O vacancy with added 2 H near the interface of SiO2 on relaxed Si0.5Ge0.5(001), distance from interface 1 into the amorphous SiO₂: 0.0 Å
functional: DFT-HSE06
remark: one site in one model; a metastable level; the passivant doesn't stay bonded at the defect; this method missed its lab check
transition level above valence band of Si0.5Ge0.5 (+2/+1): 0.05 eV

Si vacancy with added H near the interface of pseudomorphic Si0.5Ge0.5 on Si(001), in the silicon, 3.4 Å away from interface 1
functional: TASK
remark: one site in one model; the same calculation in HSE06 missed its lab check
transition level above valence band of Si0.5Ge0.5 (0/-1): 0.18 eV